Computed values

crystal; system; theory; EA [eV]
O6 Sr1 Ta2; (010) film, about 8 Å thick (on the ordered crystal's own axes); optPBE-vdW; 2.94